crystal; space group; system; functional; remark; result; observed
IrTiO4; Cmmm; -1% axial strain in the [001] direction; DFT (PBEsol); -; "a 6.420 angstrom; lattice parameter b 6.470 angstrom; unit cell dimension c 3.027 angstrom; density ρ 8.032 g/cm3; mean nearest-neighbour distance 1.964 angstrom; minimum first-shell distance around Ti 1.959 angstrom"; -
Co11Gd3Si4; P6/mmm; -; PBE+U; -; enthalpy of formation -0.44 eV atom⁻¹; -
TiCuRbN2; P-4m2; +1.5% axial strain in the [001] direction; DFT-LDA; -; calculated band gap 0.75 eV; -
NiCo2Si6; I4/mmm; +1.6% equibiaxial strain in (110); vdW-DF2; -; V/N 14.3 Å³ per atom; -
IrCo3; Pm-3m; -; DFT (PBEsol); -; a 3.573 angstrom; -
Al2GaInP4; P-4m2; -; MACE-MPA-0+D3(BJ) (machine-learned potential); -; V/N 21.5 Å³ per atom; -
α-AlLiO2; R-3m; -; DFT (PBEsol); -; "a 2.803 angstrom; unit cell dimension c 14.19 angstrom; density ρ 3.401 g/cm3; mean nearest-neighbour distance 1.962 angstrom"; a = 2.801, c = 14.214 Å (α, NaHF2 type), density = 3.4 g/cm³ (α, theoretical density)
Sn2TiGeO8; Cmm2; keeping the HfSn2GeO8 lattice; LDA+U; -; hole effective mass mh* harmonically averaged over directions 1.589 m_e; -
InGaSeTe; P-6m2; -; MACE-MPA-0+D3(BJ) (machine-learned potential); -; "C44 10.53 GPa; ν (Hill average) 0.280"; -
Pb2InNbO6; Pmm2; -; r2SCAN+rVV10; doubtful: it includes the strain energy of another functional's geometry; enthalpy of formation -2.03 eV atom⁻¹; -
SiGe7; P3m1; -1.5% axial strain in the [0001] direction; PET-OMAD-S (machine-learned potential); -; "total energy per atom referenced to zero strain 2.058 meV/atom; axial stress under uniaxial loading (tensile positive) -1.991 GPa"; -
Pd4ZnPb; P-6m2; -; PET-OMat-S (machine-learned potential); without LO-TO splitting; highest Γ-point phonon frequency 196 1/cm; -